{"formula": "Ta4Ru2N3", "sg": "C2/m", "xc": "LAK", "density of states within about 0.2 eV of the Fermi energy [states/eV per atom]": 0.541}
{"formula": "monoclinic Bi2 Ni3 Sn2", "sg": "C2/m", "case": "-3% equibiaxial strain in (010)", "xc": "DFT (PBEsol)", "remark": "doubtful: the k-mesh, or the interpolation on it, may be too coarse", "density of states within about 0.2 eV of the Fermi energy [states/eV per atom]": 0.440}
{"formula": "trigonal As1 Ga1 P1 Tl1", "sg": "P3m1", "xc": "PBE+D3(BJ)", "remark": "doubtful", "density of states within about 0.2 eV of the Fermi energy [states/eV per atom]": 0.037}
{"formula": "CaCuO2", "sg": "P4/mmm", "xc": "DFT (PBEsol)", "density of states within about 0.2 eV of the Fermi energy [states/eV per atom]": 0.175, "mean Fermi velocity ⟨vF⟩ [10⁵ m/s]": 6.715}
{"formula": "TiMo3N4", "sg": "P-6m2", "xc": "DFT (r2SCAN)", "density of states within about 0.2 eV of the Fermi energy [states/eV per atom]": 0.436}
{"formula": "cubic Cu2 Ga1 Ir1", "sg": "Fm3̄m", "case": "under an applied pressure of 5 GPa", "xc": "DFT (PBEsol)", "density of states within about 0.2 eV of the Fermi energy [states/eV per atom]": 0.437, "mean Fermi velocity ⟨vF⟩ [10⁵ m/s]": 6.938}
{"formula": "trigonal C2 Nb1 Si1", "sg": "P3m1", "xc": "DFT (r2SCAN)", "density of states within about 0.2 eV of the Fermi energy [states/eV per atom]": 0.205}
{"formula": "TiNbO4", "sg": "Imm2", "xc": "LAK", "density of states within about 0.2 eV of the Fermi energy [states/eV per atom]": 0.489, "near-EF spin polarization [%]": 93.24, "max. atomic spin moment ms [Bohr magnetons]": 0.505}
{"formula": "orthorhombic Co1 Mn1 Sc1", "sg": "Imma", "case": "strained +2.25% in shear between [010] and [001]", "xc": "DFT (r2SCAN)", "remark": "not the ground state", "density of states within about 0.2 eV of the Fermi energy [states/eV per atom]": 0.797, "near-EF spin polarization [%]": -22.53, "max. atomic spin moment ms [Bohr magnetons]": 1.884}
{"formula": "WMoN", "sg": "I41md", "case": "+2% uniaxial strain along [110]", "xc": "DFT (PBEsol)", "density of states within about 0.2 eV of the Fermi energy [states/eV per atom]": 0.606, "strain energy [meV/atom]": 5.802, "uniaxial stress (tension positive) [GPa]": 8.033}
{"formula": "rhombohedral C1 Hf1 Pb1 Sn1", "sg": "R3m", "case": "under an applied pressure of 1 GPa", "xc": "rSCAN", "density of states within about 0.2 eV of the Fermi energy [states/eV per atom]": 0.579, "mean Fermi velocity ⟨vF⟩ [10⁵ m/s]": 5.654}
{"formula": "rhombohedral B3 C3 Ce1", "sg": "R3m", "case": "+3% equibiaxial strain in (0001)", "xc": "DFT (r2SCAN)", "remark": "doubtful", "density of states within about 0.2 eV of the Fermi energy [states/eV per atom]": 0.281, "near-EF spin polarization [%]": 33.76}
{"formula": "SbTe", "sg": "Fm-3m", "case": "started as rocksalt", "xc": "MS2", "density of states within about 0.2 eV of the Fermi energy [states/eV per atom]": 0.643}
{"formula": "orthorhombic N3 Nb2 Zr1", "sg": "Immm", "xc": "DFT (PBEsol)", "density of states within about 0.2 eV of the Fermi energy [states/eV per atom]": 0.387}
{"formula": "cubic perovskite LaNiO₃", "xc": "AM05", "density of states within about 0.2 eV of the Fermi energy [states/eV per atom]": 0.476}
{"formula": "orthorhombic Cu2 Ti1 Zr1", "sg": "Amm2", "case": "-0.8% equibiaxial strain in (100)", "xc": "optB86b-vdW", "density of states within about 0.2 eV of the Fermi energy [states/eV per atom]": 1.206, "mean Fermi velocity ⟨vF⟩ [10⁵ m/s]": 1.832}
{"formula": "hexagonal Mg1 Ni4 Pb1", "sg": "P6̄m2", "case": "under an applied pressure of 10 GPa", "xc": "rSCAN", "density of states within about 0.2 eV of the Fermi energy [states/eV per atom]": 0.598}
{"formula": "monoclinic Hf1 Ni2 Pt1 Si4", "sg": "Pm", "xc": "revTPSS", "density of states within about 0.2 eV of the Fermi energy [states/eV per atom]": 0.402}
{"formula": "orthorhombic Ge1 Sn1", "sg": "Pmm2", "case": "ε = -3% along [010], all other strain components zero", "xc": "LDA+SOC", "remark": "doubtful", "density of states within about 0.2 eV of the Fermi energy [states/eV per atom]": 0.102}
{"formula": "tetragonal Mo1 Ta3", "sg": "P4/mmm", "case": "-0.75% equibiaxial strain in (001)", "xc": "DFT (PBEsol)", "density of states within about 0.2 eV of the Fermi energy [states/eV per atom]": 1.080}
{"formula": "KFe2As2", "sg": "I4/mmm", "case": "-4.5% uniaxial strain along [110], other dimensions held", "xc": "DFT (PBE)", "density of states within about 0.2 eV of the Fermi energy [states/eV per atom]": 0.748, "near-EF spin polarization [%]": -51.73, "max. atomic spin moment ms [Bohr magnetons]": 1.027, "strain energy [meV/atom]": 15.40, "uniaxial stress (tension positive) [GPa]": -5.481}
{"formula": "CaAgGe", "sg": "P-62m", "case": "+1% biaxial strain in the (0001) plane", "xc": "rSCAN", "density of states within about 0.2 eV of the Fermi energy [states/eV per atom]": 0.530, "strain energy [meV/atom]": 1.511, "average in-plane normal stress (+ tensile, − compressive) [GPa]": 1.004}
{"formula": "trigonal titanium disulphide (TiS₂)", "sg": "P3̄m1", "xc": "DFT (LDA)", "density of states within about 0.2 eV of the Fermi energy [states/eV per atom]": 0.220, "mean Fermi velocity ⟨vF⟩ [10⁵ m/s]": 3.930}
{"formula": "cubic B1 Fe3 Ga1", "sg": "Pm3̄m", "case": "same cell size and shape as Fe₃GaN", "xc": "DFT (r2SCAN)", "density of states within about 0.2 eV of the Fermi energy [states/eV per atom]": 0.885, "near-EF spin polarization [%]": -42.98, "max. atomic spin moment ms [Bohr magnetons]": 2.009}
{"formula": "orthorhombic Al4 O4 Se1 Te1", "sg": "Cmmm", "xc": "LAK", "density of states within about 0.2 eV of the Fermi energy [states/eV per atom]": 0.122}
{"formula": "orthorhombic Sb4 Sc1 Y1", "sg": "Amm2", "case": "under an applied pressure of 1 GPa", "xc": "DFT (PBE)", "density of states within about 0.2 eV of the Fermi energy [states/eV per atom]": 0.540}
{"formula": "CdIn2GeO6", "sg": "P-6m2", "case": "at 10 GPa", "xc": "PBE+D3(BJ)", "density of states within about 0.2 eV of the Fermi energy [states/eV per atom]": 0.085}
{"formula": "Ge", "case": "sheet", "xc": "GFN1-xTB (tight binding)", "density of states within about 0.2 eV of the Fermi energy [states/eV per atom]": 0.086, "average in-plane Young's modulus of the sheet [N/m]": 48.42}
{"formula": "tetragonal copper monoxide (CuO)", "sg": "P4₂/mmc", "xc": "DFT (PBE)", "density of states within about 0.2 eV of the Fermi energy [states/eV per atom]": 0.565, "mean Fermi velocity ⟨vF⟩ [10⁵ m/s]": 2.916}
{"formula": "tetragonal Cu1 Si2 Zr1", "sg": "P4/nmm", "case": "-1% equibiaxial strain in (001)", "xc": "PW91", "density of states within about 0.2 eV of the Fermi energy [states/eV per atom]": 0.375}
{"formula": "tetragonal Ca1 P2 Pt2", "sg": "I4/mmm", "xc": "DFT (LDA)", "density of states within about 0.2 eV of the Fermi energy [states/eV per atom]": 0.353}
{"formula": "hexagonal Ge1 Mn3", "sg": "P6₃/mmc", "xc": "AM05", "remark": "doubtful", "density of states within about 0.2 eV of the Fermi energy [states/eV per atom]": 1.207, "near-EF spin polarization [%]": 48.36}